DFT results

At the LDA level, AgZn [P4/mmm, no. 123] shows a density of electronic states g(E) within roughly 0.2 eV on either side of the Fermi level of 0.236 states/eV per atom and a mean Fermi velocity ⟨v$_F$⟩ of 14.72 10⁵ m/s.
At the PBEsol level, an isolated sheet of CrTaTe4 shows a density of electronic states g(E) within roughly 0.2 eV on either side of the Fermi level of 0.359 states/eV per atom, a near-E$_F$ spin polarization of -31.58 % and a largest on-site spin moment of 2.594 Bohr magnetons.
At the PBEsol level, ordered Zr$_{0.5}$Ti$_{0.5}$N [R-3m, no. 166] (+2% equibiaxial strain in (0001)) shows a density of electronic states g(E) within roughly 0.2 eV on either side of the Fermi level of 0.396 states/eV per atom, an E$_{strained}$ − E$_{unstrained}$ of 11.93 meV atom⁻¹ and a direction-averaged in-plane stress σ$_{ip}$ (positive for tension) of 9.051 GPa.
According to RPBE, AgCu$_2$Al [P-6m2, no. 187] (remark: doubtful) has a density of electronic states g(E) within roughly 0.2 eV on either side of the Fermi level of 0.202 states/eV per atom.
At the r²SCAN level, LiCaGa [P-6m2, no. 187] (ε$_{biax}$ = -2.4% in the (0001) plane, all other strains zero) shows a density of electronic states g(E) within roughly 0.2 eV on either side of the Fermi level of 0.808 states/eV per atom and a direction-averaged in-plane stress σ$_{ip}$ (positive for tension) of -2.371 GPa.
According to PBE, CoPt$_3$Ni$_2$Si$_3$ [P3m1, no. 156] (remark: doubtful) has a density of electronic states g(E) within roughly 0.2 eV on either side of the Fermi level of 0.610 states/eV per atom.
According to LDA, ZrTiSe4 [I-4m2] (+1.5% biaxial strain in the (001) plane) (remark: doubtful) has a density of electronic states g(E) within roughly 0.2 eV on either side of the Fermi level of 0.258 states/eV per atom.
At the PBE level, HfPtTe4 [P2/m] shows a density of electronic states g(E) within roughly 0.2 eV on either side of the Fermi level of 0.361 states/eV per atom.
At the PW91 level, 4H-Au [P6$_3$/mmc, no. 194] shows a density of electronic states g(E) within roughly 0.2 eV on either side of the Fermi level of 0.289 states/eV per atom.
According to vdW-DF-cx, GeSi$_4$C [P3m1, no. 156] has a density of electronic states g(E) within roughly 0.2 eV on either side of the Fermi level of 0.138 states/eV per atom.
According to PBE, Mn$_4$FeNi$_5$ [P4/mmm, no. 123] has a density of electronic states g(E) within roughly 0.2 eV on either side of the Fermi level of 0.713 states/eV per atom, a near-E$_F$ spin polarization of -57.92 % and a largest on-site spin moment of 3.541 Bohr magnetons.
According to PBE, RuCo5 [P2/m] (+0.5% uniaxial strain along [010]) has a density of electronic states g(E) within roughly 0.2 eV on either side of the Fermi level of 1.413 states/eV per atom, a near-E$_F$ spin polarization of -44.07 %, a largest on-site spin moment of 1.742 Bohr magnetons, an E$_{strained}$ − E$_{unstrained}$ of 0.245 meV atom⁻¹ and a σ (uniaxial, tension positive) of 1.332 GPa.
At the LDA level, ZrB$_2$ [P6/mmm, no. 191] (same cell size and shape as TaB$_2$) shows a density of electronic states g(E) within roughly 0.2 eV on either side of the Fermi level of 0.099 states/eV per atom.
At the PBEsol level, PtCo$_2$NiB$_4$ [Pm, no. 6] (-1.5% equibiaxial strain in (100)) shows a density of electronic states g(E) within roughly 0.2 eV on either side of the Fermi level of 0.525 states/eV per atom, an E$_{strained}$ − E$_{unstrained}$ of 4.789 meV atom⁻¹ and a direction-averaged in-plane stress σ$_{ip}$ (positive for tension) of -6.075 GPa.
According to PBE, rock-salt CdTe [Fm-3m] (on the lattice of HgTe) has a density of electronic states g(E) within roughly 0.2 eV on either side of the Fermi level of 0.446 states/eV per atom and a mean Fermi velocity ⟨v$_F$⟩ of 5.255 10⁵ m/s.
At the PBE level, MgLaTl [P-62m, no. 189] (uniaxial [11-20] strain of +1.6%, laterally clamped) (remark: doubtful) shows a density of electronic states g(E) within roughly 0.2 eV on either side of the Fermi level of 0.281 states/eV per atom.
According to r²SCAN, Co$_4$Mn$_3$Al [Im-3m, no. 229] has a density of electronic states g(E) within roughly 0.2 eV on either side of the Fermi level of 0.534 states/eV per atom, a near-E$_F$ spin polarization of 80.09 % and a largest on-site spin moment of 2.967 Bohr magnetons.
According to r2SCAN+SOC, SrAg$_2$Hg [Cmcm, no. 63] (+3.6% uniaxial strain parallel to [001]) has a density of electronic states g(E) within roughly 0.2 eV on either side of the Fermi level of 0.411 states/eV per atom.
According to MS2, SrCo$_2$As$_2$ [I4/mmm, no. 139] has a density of electronic states g(E) within roughly 0.2 eV on either side of the Fermi level of 0.532 states/eV per atom, a near-E$_F$ spin polarization of 21.65 % and a largest on-site spin moment of 0.653 Bohr magnetons.
At the AM05 level, Ti$_3$Mo$_2$Cu$_5$ [P3m1, no. 156] (at 15 gigapascals) shows a density of electronic states g(E) within roughly 0.2 eV on either side of the Fermi level of 0.889 states/eV per atom.
According to PBEsol, ZrVMoSi6 [P2] (+0.8% biaxial strain in the (001) plane) has a density of electronic states g(E) within roughly 0.2 eV on either side of the Fermi level of 0.375 states/eV per atom, an E$_{strained}$ − E$_{unstrained}$ of 2.346 meV atom⁻¹ and a direction-averaged in-plane stress σ$_{ip}$ (positive for tension) of 3.284 GPa.
At the PBE level, C15 MgZn$_2$ [Fd-3m, no. 227] shows a density of electronic states g(E) within roughly 0.2 eV on either side of the Fermi level of 0.235 states/eV per atom.
According to PBE+D3(BJ), TaSe$_2$ [P6$_3$/mmc, no. 194] (+1.5% equibiaxial strain in (0001)) has a density of electronic states g(E) within roughly 0.2 eV on either side of the Fermi level of 0.826 states/eV per atom.
According to PBEsol, AgCu$_2$Sn [F-43m, no. 216] has a density of electronic states g(E) within roughly 0.2 eV on either side of the Fermi level of 0.236 states/eV per atom and a mean Fermi velocity ⟨v$_F$⟩ of 11.20 10⁵ m/s.